DFT results

clean (100) surface of copper, surface Cu atom (bonded to 8 Cu, and to Cl of the adsorbate; level with the adsorbate-free surface's top heavy atom; one of 4 alike) beside the adsorbed product of the step SiH2Cl2 → SiH2Cl* + Cl*, coverage 0.99 per nm² by r2SCAN ΔSCF on r2SCAN+rVV10 geometries (remark: its lab check passed, but had no case like this; the product may have lower forms) -> Cu 2p3/2 core-level binding energy relative to E$_F$ (calibrated against one experimental peak) 932.52 eV, Cu 2p3/2 CLS relative to the substrate component -0.28 eV, initial-state contribution to the substrate-referenced copper 2p3/2 binding-energy shift -0.59 eV, ΔBE_final(Cu 2p3/2) vs. substrate peak 0.31 eV